First-principles data

Task: estimate the DD-r²SCAN + one-dimensional multiphonon theory with HSE06 coupling result for Cd on the Si site in zinc blende Si0.5Ge0.5 (space group F-43m, #216) (an ordered alloy, net spin 2 μB at charge 0 and 1 μB at charge -1) (remark: the spin is unsure; from an extrapolated curve; other routes probably dominate; such values missed their lab check badly, and real capture can be far faster).
Answer: σ_p(T = 300 K) for direct multiphonon capture of a hole at a defect of charge -1 4.9e-17 cm²

Task: estimate the optB88-vdW//r²SCAN+rVV10 result for (dimethylamino)dimethyl(3,3,3-trifluoropropyl)silane adsorbed on bare Mo(110) (1.12 nm² cell) (remark: not checked against measurements).
Answer: ΔE_ads for the molecularly adsorbed state (negative = stable) -1.33 eV

Task: estimate the r²SCAN+rVV10 result for EtSH adsorbed on hydroxylated monoclinic ZrO2(-111), with 4.5 bridging OH per nm² (coverage 0.75 per nm², intact) (remark: not checked against measurements; at best metastable, as a reacted form is lower in r2SCAN+rVV10).
Answer: binding energy to the surface (negative if bound) -0.92 eV

Task: estimate the binary-encounter-Bethe (BEB) theory on Hartree-Fock orbitals with an ωB97M-V threshold result for gaseous B(OMe)2 (name: dimethoxoboron) (remark: not checked against measurements).
Answer: total cross section for ionization by electron impact at 8 eV 0.0272 Å², total cross section for ionization by electron impact at 10 eV 0.262 Å², total cross section for ionization by electron impact at 12 eV 0.475 Å², total cross section for ionization by electron impact at 15 eV 1.09 Å², total cross section for ionization by electron impact at 20 eV 2.81 Å² and total cross section for ionization by electron impact at 30 eV 6.01 Å²

Q: What does PBE0-D3(BJ)//ωB97X-D3(BJ) give for gaseous InCl2(OSiMe3) (name: dichloro(trimethylsiloxo)indium) (remark: not checked against measurements)?
A: The vertical ionisation energy (VIE) is 9.87 eV, the adiabatic IE is 8.98 eV, the EA_v is 0.93 eV, the adiabatic electron affinity is 2.26 eV and the VDE (anion) is 3.45 eV.

Task: estimate the scalar-relativistic CCSD(T) result for an isolated neutral Al–Tc atom pair (lowest electronic state found, classical scattering by the repulsive part of the potential, by centre-of-mass energy) (remark: not checked against measurements; less sure, as one determinant describes the pair poorly).
Answer: momentum-transfer cross section at 100 eV 3.66 Å², momentum-transfer cross section at 300 eV 2.18 Å², momentum-transfer cross section at 1000 eV 1.06 Å² and momentum-transfer cross section at 3000 eV 0.507 Å²

Q: What does r2SCAN give for interstitial C in GaAl7N8 (space group Cm) (an ordered alloy) (remark: this charge state isn't settled)?
A: The d_NN(C–N) at q = 0 is 1.31 Å.

Q: What does r2SCAN give for Li/Al co-substituted wurtzite ZnO with cation-site fractions of 4.17% Li and 4.17% Al (stress-free, one quasi-random Zn44Li2Al2O48 cell) (remark: not checked against measurements)?
A: The k_t^2 is 7.9 %.